Simulation summary

formula & space group & method & result \\
\hline
MnInBr2F & P4/mmm & r²SCAN+U+rVV10 & formation energy per atom -1.5 eV atom⁻¹ \\
Pd3Pt5 & R-3m & r²SCAN & site-resolved magnetic moment (Pd) 0.09 μB \\
CoIrCuSi & F-43m & r²SCAN & average Co Bader charge 0.18 e; average Ir Bader charge -1.34 e; average Cu Bader charge 0.24 e; average Si Bader charge 0.92 e \\
MgMnBr6 & P-31m & HSE & theoretical band gap 1.1 eV \\